## melt-quenched amorphous InGaZnO4 (quench rate 270 K/ps), Ga atom (bonded to 4 O; 3.38 Å from the defect) at an O vacancy holding one H (charge +1; as H on metal; the missing O was bonded to 2 In, 1 Ga and 1 Zn; nearest metals In at 2.0 Å, Zn at 2.2 Å, In at 2.8 Å, Ga at 3.3 Å and Ga at 3.5 Å)
LAK on r2SCAN geometries results
remark: such values missed their lab check; a learned potential made the glass; includes a lasting rearrangement of the glass
quadrupole coupling C_Q of ⁷¹Ga: 26.6 MHz